DFT results

Crystal & Space group & Method & ΔEf [eV/atom] & measured \\
\hline
T′-Eu2CuO4 & - & r2SCAN meta-GGA & -2.48 & - \\
LiLu2Pt3 & P63/mmc & r2SCAN meta-GGA & -1.12 & - \\
CuPt-type In0.5Al0.5P & - & HSEsol & -0.49 & - \\
Cs3Sb & P63/mmc & r²SCAN+rVV10 & -0.55 & - \\
SrCu2B2C & I4/mmm & r2SCAN meta-GGA & -0.08 & - \\
LaYF6 & Pmn21 & r2SCAN meta-GGA & -4.47 & - \\
CoPd12B6 & R-3 & r2SCAN meta-GGA & -0.10 & - \\
Rb3NiCl5 & P63/mcm & r²SCAN+U & -1.75 & - \\
CuScS2 & P3m1 & r²SCAN+D4 & -1.51 & - \\
Gd3Re2B10 & P2/m & DFT (PBE) & -0.50 & - \\
La4Cu4O9 & R3m & r2SCAN meta-GGA & -2.40 & - \\
CuTaO3 & R-3c & r2SCAN meta-GGA & -2.23 & - \\
ScTiC2 & R-3m & r2SCAN meta-GGA & -0.63 & - \\
Rb2K2BeP2 & R-3m & HSEsol & -0.40 & - \\
LaUN2 & R-3m & r2SCAN meta-GGA & -1.59 & - \\
W3Re3Os2Al8 & P4mm & r2SCAN meta-GGA & -0.38 & - \\
Na3TlSiO4 & P-1 & r2SCAN meta-GGA & -2.05 & - \\
Pd6Ag2B & P-3m1 & r2SCAN meta-GGA & -0.18 & - \\
Re2Be4C3 & P63/mmc & r2SCAN meta-GGA & -0.01 & - \\
FeCrO2(OH)2 & Pm & r²SCAN+U & -1.70 & - \\
W9In & P4/mmm & r2SCAN meta-GGA & 0.17 & - \\
ZrNbF6 & Fm-3m & r2SCAN meta-GGA & -3.38 & - \\
Bi2O3 & P63mc & DFT (PBE) & -1.13 & Bi2O3 (P21/c): formation enthalpy -578 kJ/mol (298 K) \\
IrC2O2Cl3 & C2/m & r²SCAN+D4 & -0.81 & - \\
MoS2Cl3 & P-1 & DFT (PBE) & -0.72 & - \\
LiBa2InS4 & Ama2 & r²SCAN+rVV10 & -1.73 & - \\
BaAg2Te2 & P-3m1 & r²SCAN+rVV10 & -0.88 & - \\
lithium metaphosphate & C2/c & HSE06 hybrid DFT & -2.38 & LiPO3 (monoclinic, P2/c): formation enthalpy -1254.8 kJ/mol (298 K) \\
Ta5Cu3Si5 & Cm & DFT (PBE) & -0.35 & - \\
HfIr3 & P63/mmc & DFT (PBE) & -0.73 & - \\
La2YP2 & I4mm & r2SCAN meta-GGA & -1.38 & - \\
HfVO4 & Imma & r2SCAN meta-GGA & -3.10 & - \\